Computed values

With RPBE ΔSCF on r²SCAN+rVV10 geometries, we obtain for a surface Mo atom (bonded to 10 Mo, and to C and Ru of the adsorbate; 0.1 Å above the adsorbate-free surface's top heavy atom) beside intact adsorbed (benzene)(1,3-cyclohexadiene)ruthenium on bare (110)-oriented molybdenum surface (at a coverage of 0.89/nm²) (remark: its lab check passed, but had no case like this; partly dissociated, with a bond stretched by over 18%) a binding energy of the Mo 3d5/2 photoemission line (zero at the Fermi level, calibrated using one measured line) of 227.87 eV and a Mo 3d5/2 BE shift from the substrate signal of -0.03 eV.